Simulation summary

BaTiO₃ (perovskite) with vacancy concentrations of 1/8 V_Ti and 2/8 V_O per formula unit, lowest in energy of the arrangements tried, cell shape and volume relaxed
functional: HSE06 on r2SCAN+rVV10 geometries
remark: not checked against measurements
energy relative to 0.875 perovskite BaTiO3 + 0.125 rock-salt BaO: 224.1 meV per formula unit